clean Ge(100)-p(2×2) surface with asymmetric dimers, surface Ge atom (bonded to 3 Ge, and to C of the adsorbate; 0.5 Å below the adsorbate-free surface's top heavy atom; one of 2 alike) beside intact adsorbed thiophene, surface coverage 0.78 nm⁻² by r2SCAN ΔSCF on r2SCAN+rVV10 geometries (remark: its lab check passed, but had no case like this; a 3p hole stands in for the 3d one) → Ge 3d5/2 binding energy (referenced to the vacuum level of the adsorbate-free surface, calibrated to one measured line) 33.70 eV, Ge 3d5/2 binding energy shift relative to the substrate peak -0.10 eV, Ge 3d5/2 core-level shift excluding final-state screening, relative to the same line of the substrate -0.19 eV, final-state contribution to the Ge 3d5/2 core-level shift relative to the substrate peak 0.09 eV
zinc-blende ZnSe in F-43m, Pb on Zn's site, net spin 1 μB at charge +1 and 0 μB at charge 0 by HSE06 (remark: such barriers missed their lab check, and real ones can be far lower) → non-radiative electron-capture barrier by Marcus theory, starting from charge state +1 1.15 eV, classical barrier for hole capture at charge state 0 (configuration-coordinate diagram) 0.41 eV, nonradiative hole capture barrier in the Marcus approximation, charge state 0 before capture 0.29 eV